DFT results

triclinic lithium nitridoferrate(II) (P-1)
functional: DFT-r2SCAN
Li phonon band center: 389 1/cm
Fe phonon band center: 229 1/cm
N phonon band center: 439 1/cm

EuVO4 (I41/amd)
functional: DFT-r2SCAN
Eu phonon band center: 131 1/cm
V phonon band center: 425 1/cm
O phonon band center: 418 1/cm

orthorhombic Ca5In2Sb6 (Pbam)
functional: r2SCAN+rVV10
Ca phonon band center: 151 1/cm
In phonon band center: 112 1/cm
Sb phonon band center: 103 1/cm

rhombohedral ordered Ga0.5Al0.5O (R-3m)
functional: DFT-r2SCAN
phonon band center: 407 1/cm
Debye temperature from the mean phonon frequency: 782 K
maximum phonon gap: 0 1/cm
zero-point energy (ZPE): 75.8 meV atom⁻¹
specific heat cv at 298 K: 0.553 kJ/(kg K)

MoN (P63/mmc)
functional: DFT-r2SCAN
Mo phonon band center: 221 1/cm
N phonon band center: 512 1/cm

cubic CrAsSe (P2_13)
functional: DFT-r2SCAN
Cr phonon band center: 224 1/cm
As phonon band center: 175 1/cm
Se phonon band center: 168 1/cm

C4H11GaN2S2 (P21/c)
functional: r2SCAN+rVV10
N phonon band center: 738 1/cm
H phonon band center: 1721 1/cm
Ga phonon band center: 183 1/cm
C phonon band center: 831 1/cm
S phonon band center: 229 1/cm

trigonal CaPdSeO6 (P312)
functional: DFT-r2SCAN
Ca phonon band center: 204 1/cm
Pd phonon band center: 276 1/cm
Se phonon band center: 320 1/cm
O phonon band center: 484 1/cm